MS2 run on HfMoN₂ (P4/mmm) (remark: doubtful: it includes the strain energy of another functional's geometry) finished: formation energy = -0.96 eV per atom
WC run on SrFe2GeO6 (P4/mmm), at 2 GPa finished: density of states within about 0.2 eV of the Fermi level = 0.227 states/eV per atom, spin polarisation near the Fermi level = -30.60 %, largest spin moment on one atom = 2.380 μB
rev-vdW-DF2 run on Pb₄S₂SeTe (Pm) finished: lattice constant a = 4.395 Å, lattice constant b = 4.355 Å, lattice constant c = 12.40 Å, density = 7.695 g/cm³, mean distance to the nearest neighbour = 2.942 Å, β of the conventional cell = 90.57 °
PET-OMat-S (machine-learned potential) run on Ni₄Ag₅Sn₃ (P3m1), under 3 GPa finished: volume = 16.0 Å³ per atom
LAK run on WMo₂S₄TeSe, two-dimensional crystal, biaxially strained in plane by -1.5% (remark: doubtful) finished: ionization potential = 5.21 eV
PET-OMAD-S (machine-learned potential) run on WHf₂SiO₈ (Pm), under 3 GPa finished: volume = 10.8 Å³ per atom
HSE06@PBE run on CaMg₂Bi₂ (P3̄m1) finished: theoretical band gap = 1.16 eV
PET-OMat-S (machine-learned potential) run on YSc₂Al₂N₅ (R3̄m) finished: shear modulus (Hill average) = 117.8 GPa, Young's modulus (Hill average) = 294.1 GPa, elastic constant C11 = 373.8 GPa, elastic constant C12 = 122.8 GPa, elastic constant C13 = 83.07 GPa, elastic constant C33 = 426.5 GPa
DFT (PBE) run on TaRu₂Al (P4/mmm), uniaxial strain ε = +1.5% along [100] finished: theoretical band gap = 0.00 eV
WC run on Si (silicon) (Ia3̄), under 1.5 GPa finished: lowest optical phonon at the zone centre (negative if imaginary) = 148.2 cm⁻¹
WC run on Re₂SSe₃, two-dimensional crystal, constrained to the W₂SSe₃ lattice (remark: doubtful) finished: work function = 4.54 eV
DFT (PBE) run on L10 FePd (P4/mmm) finished: volume = 13.8 Å³ per atom